PET-OMat-S (machine-learned potential) run on Sr2Fe2OSe2F2 (I4/mmm), under an applied pressure of 12 GPa finished: lowest optical phonon at the zone centre (negative if imaginary) = 101.1 cm⁻¹
PBEsol0 run on Ni2GeO4 (Fd-3m), +2% biaxial strain in the (001) plane finished: magnetic moment = 0.57 μB per atom
GLLB-SC run on Mg5SSe4 (Immm) finished: calculated band gap = 3.97 eV
r2SCAN run on MgCdZn3S5 (R3m) finished: calculated smallest direct gap = 2.209 eV